DFT results

GeSc₂Se₂Te₂ (I4̄m2, No. 119) by SevenNet-l3i5 (machine-learned potential) => volume 26.4 Å³ per atom